Relaxed structures from a DFT study of these cases:
- C on Si's site with added H near the interface of nitrided SiO2 on the polar faces of 4H-SiC
- C on Si's site near the interface of nitrided SiO2 on the polar faces of 4H-SiC

They can include metastable forms and reference structures, such as a clean host or a free molecule. Learned potentials proposed many of the starting structures, and made any amorphous part.

A periodic cell (C84H4N13O62Si121, charge +2, net moment 1 μB), relaxed in r2SCAN:
284
Lattice="11.0972 0 0 -0.4268 11.089 0 -0.4669 -0.38 26.8402" pbc="T T T"
C 7.982 0.699 0.551
C 2.027 2.058 0.712
C 3.288 7.29 0.7
C 0.209 7.948 0.693
C 10.128 2.938 0.797
C 6.343 6.514 0.759
N 5.005 1.375 0.928
C 1.215 5.057 0.864
N 8.375 8.785 0.892
N 5.406 9.564 0.87
N 2.45 10.248 0.943
N 10.543 10.97 0.899
N 7.095 3.605 0.974
N 4.194 4.283 0.975
N 9.251 5.823 1.011
Si 9.729 1.133 1.306
Si 5.03 7.851 1.281
Si 1.995 8.55 1.333
Si 10.046 9.288 1.294
Si 7.103 10.005 1.254
Si 1.577 0.323 1.356
Si 6.68 1.9 1.353
Si 3.758 2.587 1.359
Si 0.764 3.33 1.421
Si 8.777 4.134 1.429
Si 5.843 4.775 1.434
Si 2.945 5.513 1.423
Si 8.05 7.075 1.405
Si 4.14 10.756 1.36
Si -0.157 6.248 1.466
C 9.684 1.131 3.216
C 6.711 1.853 3.248
C 4.996 7.77 3.203
C 1.994 8.495 3.234
C 10.126 9.237 3.213
C 7.13 10.025 3.19
C 1.579 0.376 3.251
C 3.714 2.589 3.261
C 0.747 3.331 3.293
C 8.832 4.085 3.301
C 5.857 4.826 3.305
C 2.884 5.562 3.296
C -0.118 6.285 3.321
C 7.981 7.055 3.284
C 4.144 10.73 3.252
Si 8.838 10.484 3.841
Si 6.278 0.136 3.876
Si 3.289 0.866 3.886
Si 0.301 1.601 3.879
Si 8.408 2.35 3.885
Si 5.428 3.087 3.894
Si 2.455 3.826 3.907
Si 10.548 4.557 3.916
Si 7.558 5.326 3.918
Si 4.585 6.06 3.901
Si 1.593 6.784 3.902
Si 9.691 7.536 3.901
Si 6.701 8.295 3.858
Si 3.712 9.003 3.859
Si 0.723 9.737 3.868
C 6.279 0.132 5.787
C 3.293 0.869 5.789
C 0.302 1.603 5.779
C 8.415 2.346 5.787
C 5.436 3.09 5.79
C 2.45 3.831 5.799
C 10.549 4.564 5.801
C 7.56 5.322 5.807
C 4.582 6.06 5.797
C 1.589 6.787 5.8
C 9.689 7.533 5.795
C 6.696 8.279 5.777
C 3.714 9.001 5.776
C 0.729 9.733 5.774
C 8.838 10.476 5.757
Si 1.584 0.367 6.387
Si 9.692 1.105 6.385
Si 6.71 1.855 6.409
Si 3.732 2.597 6.398
Si 0.736 3.331 6.394
Si 8.835 4.079 6.398
Si 5.855 4.82 6.411
Si 2.878 5.561 6.405
Si -0.127 6.298 6.396
Si 7.981 7.048 6.412
Si 4.995 7.781 6.411
Si 2.01 8.51 6.407
Si 10.119 9.255 6.398
Si 7.132 9.994 6.402
Si 4.145 10.725 6.404
C 1.589 0.363 8.281
C 9.694 1.097 8.277
C 6.711 1.856 8.312
C 3.74 2.601 8.286
C 0.736 3.334 8.287
C 8.829 4.081 8.283
C 5.852 4.819 8.312
C 2.879 5.563 8.3
C -0.133 6.302 8.285
C 7.984 7.044 8.322
C 4.992 7.776 8.32
C 2.007 8.51 8.319
C 10.124 9.256 8.305
C 7.135 9.988 8.313
C 4.145 10.722 8.317
Si -0.112 -0.112 8.922
Si 7.992 0.624 8.931
Si 5.001 1.363 8.93
Si 2.04 2.083 8.865
Si 10.096 2.83 8.858
Si 7.132 3.587 8.927
Si 4.149 4.324 8.931
Si 1.164 5.089 8.872
Si 9.267 5.797 8.918
Si 6.272 6.544 8.935
Si 3.285 7.283 8.948
Si 0.294 8.015 8.923
Si 8.424 8.77 8.941
Si 5.428 9.493 8.944
Si 2.435 10.232 8.94
C 2.054 2.083 10.73
C 10.09 2.822 10.72
C 1.164 5.1 10.749
C -0.097 -0.108 10.847
C 7.996 0.626 10.844
C 4.995 1.362 10.841
C 7.136 3.59 10.837
C 9.267 5.788 10.838
C 6.27 6.545 10.844
C 0.282 7.997 10.845
C 4.15 4.331 10.854
C 3.265 7.283 10.889
C 8.444 8.775 10.867
C 5.429 9.483 10.864
C 2.427 10.228 10.873
Si 0.733 3.325 11.138
Si 9.718 1.128 11.434
Si 6.704 1.863 11.442
Si 8.864 4.046 11.429
Si 7.986 7.039 11.422
Si 1.601 0.412 11.472
Si 3.71 2.601 11.45
Si 5.865 4.819 11.467
Si 2.845 5.538 11.458
Si -0.127 6.259 11.454
Si 4.983 7.755 11.486
Si 1.952 8.511 11.468
Si 10.169 9.266 11.473
Si 7.143 9.994 11.467
Si 4.148 10.723 11.458
C 0.734 3.351 12.87
C 6.689 1.866 13.322
C 7.976 7.042 13.295
C 1.662 0.64 13.374
C 9.751 1.146 13.351
C 3.707 2.627 13.375
C 8.898 4.026 13.362
C 5.9 4.827 13.401
C 2.829 5.499 13.418
C 4.925 7.728 13.423
C 1.803 8.515 13.431
C 7.173 9.987 13.372
C 4.145 10.699 13.366
C -0.151 6.221 13.465
C 10.313 9.255 13.463
Si 0.354 1.858 13.902
Si 8.41 2.331 13.937
Si 2.213 3.718 13.887
Si -0.39 4.357 13.905
Si 7.652 5.301 13.918
Si 9.642 7.511 13.95
Si 3.646 9.003 13.937
Si 6.284 0.142 13.971
Si 3.366 0.897 14.016
Si 5.438 3.118 14.002
Si 4.556 5.956 14.044
Si 1.546 6.674 13.996
Si 6.685 8.258 13.985
Si 8.882 10.539 14.006
C 0.576 9.134 14.123
C 0.735 3.31 15.201
O 7.911 5.406 15.543
H 6.684 8.217 15.466
N 0.648 9.174 15.507
O 3.649 0.955 15.643
O 8.407 2.171 15.577
N 9.414 7.729 15.65
O 3.489 8.91 15.569
O 8.589 10.722 15.63
N 6.314 0.396 15.714
O 4.453 5.652 15.708
N 5.387 3.097 15.765
N 1.763 6.69 15.948
H 2.654 6.173 16.062
Si 7.935 0.746 16.228
Si 5.065 1.456 16.322
H 0.718 3.265 16.29
Si 2.124 8.475 16.28
Si 8.925 6.274 16.438
Si 10.364 8.748 16.63
O 10.329 5.423 16.696
Si 5.014 4.476 16.75
Si 0.535 6.201 17.265
O 0.044 7.697 17.597
O 6.121 5.2 17.69
O 7.912 0.879 17.799
O 3.913 3.939 17.846
O 8.235 6.752 17.778
O 2.381 8.736 17.798
O 9.883 9.752 17.768
O 4.881 1.521 17.93
Si 6.873 6.344 18.555
O 1.14 5.664 18.652
O 5.984 7.687 18.686
O 0.315 0.679 18.84
Si 4.006 2.606 18.801
O 2.512 2.055 19.054
Si 10.05 10.492 19.217
Si 7.627 0.369 19.304
O 6.009 10.347 19.328
Si 2.421 8.951 19.407
O 2.124 10.522 19.58
Si 1.707 0.821 19.677
Si 5.528 8.84 19.739
O 8.576 10.756 19.734
O 7.431 5.782 19.946
O 3.927 8.721 19.888
O 1.395 7.867 20.046
O 10.129 6.231 20.112
Si 0.664 6.4 20.092
O 7.469 1.715 20.167
O 4.687 2.838 20.23
O -0.349 9.827 20.549
Si 8.801 5.513 20.78
O 8.956 3.891 20.882
O 1.301 0.946 21.247
O 6.166 8.449 21.156
Si 7.958 2.698 21.376
O 1.199 5.687 21.422
Si 5.16 2.631 21.769
O 6.59 3.38 21.929
Si 0.187 10.676 21.865
O 7.549 10.441 22.131
O 5.451 1.081 22.158
O 8.573 6.156 22.225
O 8.701 1.819 22.514
Si 6.573 9.214 22.512
O 10.482 -0.066 22.816
O 4.002 3.139 22.755
O 1.285 9.916 22.777
Si 8.94 0.294 23.019
Si 1.301 5.792 23.039
O 5.286 9.818 23.267
O 7.333 8.177 23.439
Si 5.27 0.254 23.544
Si 7.725 6.625 23.504
O 2.351 6.939 23.457
O 1.843 4.376 23.551
O 6.397 5.713 23.664
O -0.103 6.127 23.744
O 3.704 0.258 23.85
Si 3.196 3.665 24.049
Si 2.041 10.371 24.153
O 8.567 -0.027 24.573
O 4.6 7.326 24.702
O 6.117 0.885 24.791
O 4.204 4.686 24.792
Si 5.302 5.867 24.836
O 8.633 6.554 24.815
Si 3.005 7.542 24.8
O 2.594 9.081 24.925
O 1.495 0.134 25.112
O 2.654 2.533 25.069
Si 10.116 6.051 25.107
O -0.053 2.165 25.202
O 8.272 2.348 25.342
Si 7.581 0.86 25.523
O 9.962 4.468 25.459
Si 1.422 1.655 25.675
Si 9.73 2.906 25.816
O 2.528 6.718 26.122
O -0.287 7.141 26.126
O 6.141 5.864 26.21
H 0.791 4.684 26.613

A periodic cell (C84H4N13O62Si121, charge +2, net moment 1 μB), relaxed in r2SCAN:
284
Lattice="11.0972 0 0 -0.4268 11.089 0 -0.4669 -0.38 26.8402" pbc="T T T"
C 7.99 0.701 0.551
C 2.032 2.058 0.715
C 3.293 7.288 0.698
C 0.215 7.947 0.692
C 10.135 2.938 0.801
C 6.347 6.513 0.756
N 5.011 1.375 0.929
C 1.221 5.056 0.868
N 8.38 8.784 0.891
N 5.411 9.563 0.87
N 2.456 10.248 0.944
N 10.549 10.969 0.901
N 7.1 3.604 0.977
N 4.199 4.282 0.975
N 9.256 5.822 1.011
Si 9.735 1.133 1.309
Si 5.034 7.85 1.281
Si 2 8.549 1.333
Si 10.052 9.287 1.295
Si 7.109 10.004 1.254
Si 1.582 0.322 1.358
Si 6.685 1.9 1.355
Si 3.763 2.586 1.361
Si 0.77 3.33 1.426
Si 8.782 4.133 1.432
Si 5.848 4.774 1.435
Si 2.951 5.513 1.425
Si 8.055 7.074 1.403
Si 4.145 10.755 1.361
Si -0.152 6.247 1.468
C 9.689 1.13 3.218
C 6.716 1.852 3.249
C 5 7.769 3.203
C 1.999 8.494 3.234
C 10.131 9.236 3.214
C 7.135 10.024 3.191
C 1.584 0.375 3.253
C 3.719 2.588 3.263
C 0.752 3.33 3.297
C 8.836 4.084 3.304
C 5.862 4.825 3.307
C 2.889 5.561 3.298
C -0.114 6.284 3.322
C 7.985 7.053 3.283
C 4.149 10.729 3.254
Si 8.843 10.483 3.843
Si 6.283 0.135 3.877
Si 3.293 0.865 3.888
Si 0.306 1.6 3.882
Si 8.413 2.348 3.888
Si 5.433 3.086 3.896
Si 2.46 3.825 3.91
Si 10.552 4.556 3.919
Si 7.563 5.325 3.92
Si 4.589 6.059 3.903
Si 1.597 6.782 3.904
Si 9.695 7.535 3.902
Si 6.705 8.294 3.859
Si 3.717 9.002 3.861
Si 0.728 9.735 3.869
C 6.283 0.131 5.789
C 3.297 0.867 5.791
C 0.306 1.601 5.781
C 8.418 2.344 5.789
C 5.44 3.088 5.792
C 2.454 3.83 5.801
C 10.553 4.563 5.804
C 7.564 5.32 5.809
C 4.586 6.059 5.799
C 1.593 6.785 5.802
C 9.693 7.532 5.797
C 6.7 8.277 5.778
C 3.717 8.999 5.777
C 0.733 9.731 5.776
C 8.842 10.474 5.759
Si 1.588 0.364 6.39
Si 9.696 1.103 6.388
Si 6.714 1.853 6.41
Si 3.736 2.595 6.401
Si 0.74 3.329 6.397
Si 8.839 4.077 6.4
Si 5.859 4.819 6.414
Si 2.882 5.559 6.408
Si -0.124 6.297 6.399
Si 7.984 7.046 6.414
Si 4.999 7.779 6.413
Si 2.014 8.508 6.41
Si 10.123 9.252 6.401
Si 7.136 9.992 6.403
Si 4.148 10.723 6.406
C 1.592 0.36 8.284
C 9.697 1.095 8.28
C 6.713 1.854 8.314
C 3.743 2.599 8.288
C 0.739 3.332 8.289
C 8.833 4.079 8.285
C 5.856 4.817 8.315
C 2.883 5.561 8.302
C -0.13 6.299 8.288
C 7.987 7.041 8.324
C 4.995 7.774 8.322
C 2.01 8.507 8.322
C 10.127 9.253 8.309
C 7.138 9.986 8.315
C 4.148 10.72 8.32
Si -0.109 -0.114 8.924
Si 7.995 0.622 8.932
Si 5.004 1.361 8.932
Si 2.043 2.08 8.868
Si 10.099 2.828 8.862
Si 7.135 3.584 8.929
Si 4.152 4.322 8.934
Si 1.167 5.087 8.877
Si 9.27 5.794 8.923
Si 6.275 6.542 8.939
Si 0.298 8.011 8.928
Si 8.428 8.767 8.943
Si 5.431 9.49 8.945
Si 2.436 10.229 8.943
Si 3.287 7.28 8.952
C 2.056 2.079 10.732
C 10.091 2.821 10.724
C -0.095 -0.11 10.849
C 7.999 0.624 10.845
C 4.997 1.359 10.844
C 7.139 3.586 10.838
C 1.167 5.097 10.751
C 9.269 5.785 10.841
C 4.153 4.327 10.853
C 6.273 6.544 10.851
C 3.267 7.279 10.893
C 0.284 7.992 10.851
C 8.446 8.771 10.869
C 5.432 9.481 10.867
C 2.427 10.222 10.879
Si 0.736 3.324 11.142
Si 9.721 1.127 11.436
Si 6.706 1.861 11.443
Si 8.864 4.045 11.434
Si 7.991 7.036 11.429
Si 1.602 0.41 11.475
Si 3.711 2.601 11.454
Si 5.867 4.815 11.47
Si 2.848 5.532 11.469
Si -0.124 6.253 11.466
Si 4.983 7.753 11.487
Si 1.951 8.502 11.478
Si 10.172 9.262 11.474
Si 7.147 9.992 11.465
Si 4.149 10.721 11.453
C 0.737 3.347 12.874
C 6.689 1.862 13.325
C 7.982 7.043 13.306
C 1.661 0.639 13.379
C 9.752 1.144 13.354
C 3.708 2.626 13.38
C 8.894 4.023 13.371
C 5.902 4.828 13.395
C 2.835 5.492 13.409
C 4.92 7.731 13.438
C 7.177 9.987 13.371
C 4.144 10.697 13.372
C -0.142 6.216 13.452
C 1.807 8.512 13.453
C 10.315 9.254 13.457
Si 0.354 1.861 13.909
Si 8.41 2.325 13.941
Si 2.215 3.727 13.892
Si -0.392 4.361 13.901
Si 7.649 5.301 13.927
Si 3.62 8.999 13.879
Si 6.29 0.14 13.963
Si 3.364 0.902 14.016
Si 5.439 3.123 14.001
Si 9.662 7.503 13.952
Si 6.689 8.26 13.981
Si 8.893 10.533 13.997
Si 4.549 5.946 14.06
Si 1.555 6.635 14.082
C 0.584 9.164 14.123
C 0.729 3.318 15.206
H 6.681 8.238 15.467
N 0.633 9.256 15.497
O 3.665 0.939 15.643
O 8.402 2.145 15.581
O 7.906 5.419 15.555
O 3.372 8.918 15.585
O 8.612 10.699 15.634
N 6.313 0.365 15.718
O 4.543 5.672 15.702
N 9.428 7.74 15.662
N 5.398 3.097 15.765
N 1.661 6.663 15.85
Si 7.945 0.718 16.228
H 4.054 9.17 16.231
Si 5.078 1.465 16.315
H 0.714 3.279 16.296
Si 1.904 8.293 16.405
Si 8.888 6.311 16.46
Si 10.356 8.804 16.594
Si 5.011 4.49 16.749
O 10.281 5.494 16.786
Si 0.596 6.193 17.164
O 0.308 7.837 17.471
O 6.107 5.191 17.728
O 7.922 0.837 17.799
O 3.909 3.923 17.831
O 8.153 6.839 17.76
O 2.679 8.565 17.782
O 9.833 9.662 17.827
O 4.896 1.508 17.922
O 1.119 5.691 18.606
Si 6.824 6.373 18.565
O 5.886 7.688 18.717
O 0.239 0.662 18.839
Si 3.984 2.586 18.77
O 2.486 2.011 18.955
Si 10.011 10.457 19.248
Si 7.61 0.357 19.309
O 5.977 10.351 19.333
Si 2.457 8.906 19.369
O 2.044 10.46 19.352
Si 1.686 0.777 19.584
Si 5.506 8.853 19.793
O 8.536 10.716 19.761
O 7.422 5.836 19.949
O 1.386 7.865 19.998
O 3.91 8.795 20.034
O 10.118 6.25 20.085
Si 0.656 6.396 20.052
O 7.464 1.716 20.151
O 4.622 2.791 20.223
O -0.364 9.813 20.573
Si 8.793 5.537 20.766
O 8.927 3.911 20.853
O 1.394 0.887 21.178
O 6.219 8.462 21.169
Si 7.934 2.718 21.354
O 1.186 5.703 21.398
Si 5.133 2.614 21.752
O 6.552 3.392 21.882
Si 0.21 10.685 21.855
O 5.457 1.074 22.157
O 8.584 6.161 22.223
O 7.584 10.453 22.158
O 8.671 1.856 22.51
Si 6.611 9.225 22.533
O 10.516 0.04 22.782
O 3.989 3.119 22.752
O 1.278 9.916 22.791
Si 8.964 0.341 23.02
Si 1.299 5.798 23.017
O 5.311 9.818 23.273
O 2.353 6.939 23.447
Si 5.283 0.251 23.547
O 1.842 4.379 23.522
Si 7.738 6.624 23.507
O 7.363 8.182 23.46
O 6.404 5.72 23.659
O -0.098 6.132 23.737
O 3.718 0.246 23.857
Si 3.188 3.667 24.038
Si 2.047 10.368 24.162
O 8.61 0.011 24.577
O 4.602 7.325 24.692
O 6.136 0.885 24.787
O 4.204 4.688 24.771
Si 5.304 5.867 24.828
O 8.641 6.535 24.82
Si 3.006 7.536 24.795
O 2.592 9.073 24.93
O 1.506 0.136 25.119
O 2.644 2.544 25.065
Si 10.131 6.051 25.105
O -0.055 2.157 25.205
O 8.271 2.37 25.351
Si 7.597 0.873 25.525
O 9.989 4.468 25.462
Si 1.424 1.657 25.679
Si 9.737 2.911 25.823
O 2.535 6.71 26.119
O -0.278 7.144 26.123
O 6.137 5.86 26.206
H 0.798 4.682 26.617

A periodic cell (C84H4N13O62Si121, charge +2, net moment 1 μB), relaxed in r2SCAN:
284
Lattice="11.0972 0 0 -0.4268 11.089 0 -0.4669 -0.38 26.8402" pbc="T T T"
C 7.986 0.696 0.548
C 2.031 2.054 0.708
C 3.291 7.288 0.699
C 0.212 7.946 0.693
C 10.131 2.936 0.796
C 6.346 6.514 0.758
N 5.009 1.374 0.928
C 1.218 5.056 0.863
N 8.378 8.784 0.893
N 5.409 9.563 0.871
N 2.454 10.247 0.942
N 10.547 10.968 0.899
N 7.099 3.604 0.974
N 4.197 4.282 0.974
N 9.254 5.823 1.012
Si 9.732 1.132 1.306
Si 5.032 7.851 1.282
Si 1.998 8.549 1.334
Si 10.05 9.286 1.295
Si 7.107 10.003 1.256
Si 1.581 0.321 1.357
Si 6.684 1.899 1.352
Si 3.761 2.585 1.358
Si 0.767 3.328 1.42
Si 8.78 4.133 1.43
Si 5.846 4.774 1.434
Si 2.948 5.512 1.423
Si 8.053 7.074 1.406
Si 4.143 10.755 1.361
Si -0.154 6.247 1.467
C 9.688 1.13 3.216
C 6.715 1.853 3.247
C 4.999 7.771 3.204
C 1.998 8.496 3.235
C 10.13 9.237 3.215
C 7.133 10.025 3.192
C 1.583 0.376 3.252
C 3.717 2.589 3.261
C 0.75 3.33 3.292
C 8.835 4.085 3.302
C 5.861 4.826 3.305
C 2.887 5.562 3.296
C -0.115 6.285 3.322
C 7.984 7.055 3.285
C 4.147 10.73 3.254
Si 8.842 10.484 3.843
Si 6.282 0.137 3.877
Si 3.292 0.867 3.888
Si 0.305 1.602 3.88
Si 8.412 2.35 3.886
Si 5.432 3.087 3.895
Si 2.458 3.827 3.908
Si 10.552 4.558 3.917
Si 7.562 5.326 3.92
Si 4.588 6.061 3.902
Si 1.596 6.784 3.904
Si 9.695 7.536 3.903
Si 6.704 8.295 3.86
Si 3.716 9.003 3.862
Si 0.727 9.736 3.87
C 6.283 0.134 5.79
C 3.297 0.87 5.792
C 0.306 1.604 5.781
C 8.418 2.347 5.788
C 5.441 3.091 5.791
C 2.454 3.833 5.8
C 10.553 4.566 5.803
C 7.564 5.323 5.809
C 4.586 6.062 5.799
C 1.593 6.788 5.801
C 9.694 7.535 5.797
C 6.7 8.28 5.78
C 3.717 9.002 5.779
C 0.732 9.734 5.777
C 8.842 10.477 5.76
Si 1.588 0.367 6.39
Si 9.696 1.107 6.387
Si 6.714 1.856 6.41
Si 3.736 2.599 6.4
Si 0.74 3.333 6.397
Si 8.839 4.08 6.4
Si 5.859 4.822 6.413
Si 2.882 5.563 6.409
Si -0.123 6.3 6.4
Si 7.985 7.05 6.415
Si 4.999 7.783 6.416
Si 2.014 8.511 6.412
Si 10.123 9.255 6.402
Si 7.136 9.995 6.405
Si 4.148 10.726 6.408
C 1.592 0.364 8.284
C 9.697 1.1 8.281
C 6.715 1.858 8.315
C 3.744 2.604 8.288
C 0.74 3.337 8.289
C 8.834 4.084 8.286
C 5.856 4.822 8.313
C 2.884 5.566 8.302
C -0.128 6.305 8.288
C 7.988 7.047 8.326
C 4.996 7.78 8.326
C 2.011 8.511 8.324
C 10.128 9.258 8.311
C 7.139 9.991 8.319
C 4.149 10.723 8.321
Si -0.109 -0.109 8.924
Si 7.995 0.627 8.934
Si 5.004 1.365 8.932
Si 2.044 2.085 8.866
Si 10.101 2.833 8.861
Si 7.136 3.59 8.928
Si 4.152 4.329 8.937
Si 1.17 5.093 8.878
Si 9.273 5.801 8.922
Si 6.277 6.546 8.94
Si 0.299 8.017 8.931
Si 8.428 8.773 8.947
Si 2.438 10.232 8.945
Si 3.289 7.285 8.957
Si 5.434 9.496 8.951
C 2.057 2.085 10.729
C 10.094 2.826 10.726
C 4.997 1.365 10.841
C 7.14 3.594 10.836
C 1.172 5.104 10.752
C 9.275 5.795 10.839
C 6.277 6.548 10.847
C -0.097 -0.104 10.852
C 8 0.631 10.853
C 4.153 4.335 10.857
C 3.271 7.287 10.896
C 0.287 7.999 10.856
C 8.447 8.78 10.879
C 5.437 9.488 10.876
C 2.429 10.228 10.877
Si 0.741 3.331 11.14
Si 9.721 1.134 11.436
Si 6.703 1.871 11.438
Si 8.868 4.056 11.424
Si 7.992 7.04 11.43
Si 1.604 0.415 11.469
Si 3.712 2.607 11.45
Si 5.868 4.823 11.473
Si 2.85 5.543 11.48
Si -0.117 6.258 11.47
Si 4.989 7.756 11.494
Si 1.957 8.508 11.49
Si 10.175 9.268 11.477
Si 7.149 10 11.477
Si 4.148 10.726 11.46
C 0.74 3.354 12.872
C 6.685 1.876 13.321
C 7.987 7.047 13.305
C 1.653 0.64 13.364
C 9.749 1.153 13.38
C 3.705 2.628 13.372
C 8.902 4.035 13.352
C 5.905 4.834 13.401
C 2.837 5.503 13.43
C 4.94 7.734 13.422
C 1.817 8.514 13.443
C 7.185 10.002 13.411
C 4.142 10.704 13.369
C -0.135 6.217 13.455
C 10.325 9.254 13.485
Si 0.367 1.871 13.908
Si 8.401 2.356 13.914
Si 2.22 3.733 13.894
Si -0.384 4.366 13.902
Si 7.655 5.306 13.926
Si 9.666 7.495 13.948
Si 3.654 8.998 13.946
Si 6.268 0.16 13.963
Si 3.35 0.9 14.004
Si 5.426 3.134 14.002
Si 6.69 8.251 13.997
Si 8.91 10.534 13.967
Si 4.558 5.966 14.068
Si 1.551 6.643 14.113
C 0.617 9.139 14.143
C 0.738 3.312 15.203
O 7.94 5.401 15.547
H 6.698 8.218 15.479
N 0.705 9.197 15.516
O 3.586 0.963 15.64
O 8.371 2.241 15.569
O 3.533 8.906 15.575
N 6.25 0.437 15.713
O 4.549 5.696 15.711
N 9.458 7.714 15.653
O 8.529 10.807 15.716
N 5.348 3.11 15.768
N 1.651 6.726 15.898
Si 7.787 0.908 16.255
Si 4.979 1.49 16.317
H 0.722 3.278 16.292
Si 2.189 8.353 16.254
Si 8.958 6.258 16.455
H 9.069 10.489 16.523
Si -0.615 8.66 16.61
O 10.351 5.42 16.726
Si 5.002 4.511 16.756
Si 0.605 6.21 17.222
O 9.88 9.812 17.598
O 6.132 5.171 17.721
O 0.014 7.677 17.704
O 7.862 0.958 17.817
O 8.223 6.767 17.764
O 2.419 8.613 17.787
O 4.842 1.528 17.927
O 3.904 3.957 17.853
O 1.166 5.66 18.64
Si 6.874 6.344 18.552
O 5.969 7.681 18.678
O 0.286 0.675 18.791
Si 3.982 2.627 18.799
O 2.489 2.056 19.034
Si 10.042 10.477 19.155
Si 7.594 0.358 19.308
O 5.973 10.352 19.303
Si 2.419 8.912 19.374
O 2.082 10.49 19.471
Si 1.697 0.8 19.619
O 8.539 10.668 19.602
Si 5.511 8.834 19.728
O 7.443 5.803 19.949
O 3.917 8.74 19.91
O 10.14 6.219 20.112
Si 0.679 6.38 20.068
O 1.399 7.857 20.068
O 7.497 1.678 20.204
O 4.671 2.826 20.23
O -0.377 9.81 20.487
Si 8.813 5.511 20.773
O 8.952 3.884 20.867
O 6.179 8.461 21.134
O 1.297 0.908 21.19
Si 7.965 2.701 21.39
O 1.201 5.668 21.413
Si 5.155 2.626 21.767
Si 0.178 10.65 21.818
O 6.586 3.377 21.92
O 7.555 10.459 22.094
O 5.455 1.078 22.155
O 8.587 6.129 22.231
O 8.714 1.833 22.532
Si 6.591 9.221 22.489
O 1.274 9.905 22.744
O 10.476 -0.081 22.767
O 4.004 3.133 22.758
Si 8.943 0.297 23.007
Si 1.302 5.781 23.027
O 5.309 9.815 23.259
O 2.357 6.923 23.449
O 7.371 8.187 23.403
Si 5.273 0.244 23.538
Si 7.737 6.628 23.496
O 1.842 4.366 23.551
O 6.398 5.734 23.66
O -0.096 6.122 23.743
O 3.704 0.235 23.825
Si 3.199 3.665 24.05
Si 2.028 10.362 24.126
O 8.566 -0.036 24.555
O 4.597 7.334 24.703
O 6.117 0.876 24.787
O 4.208 4.692 24.784
Si 5.303 5.877 24.833
O 8.638 6.562 24.812
Si 2.999 7.537 24.794
O 2.568 9.071 24.905
O 1.491 0.137 25.083
O 2.663 2.528 25.069
Si 10.12 6.051 25.104
O -0.049 2.167 25.199
O 8.277 2.337 25.339
Si 7.584 0.851 25.517
O 9.957 4.467 25.456
Si 1.427 1.651 25.668
Si 9.732 2.905 25.815
O 2.528 6.717 26.121
O -0.283 7.139 26.125
O 6.142 5.87 26.208
H 0.793 4.684 26.613
